Simulation summary

We ran derived from the RPA on formation and cohesion (on r2SCAN's orbitals) on AlB2-type TaB2 (P6/mmm) and found that its RPA heat of formation per unit mass is 0.943 kJ/g.
When orthorhombic Sc3Se4 (Cmmm) is calculated with derived from the RPA on formation and cohesion (on r2SCAN's orbitals), the RPA heat of formation per unit mass is 2.852 kJ/g.
When Ti2NiB3 (Pmmm) is calculated with derived from the RPA on formation and cohesion (on r2SCAN's orbitals), the RPA heat of formation per unit mass is 2.687 kJ/g.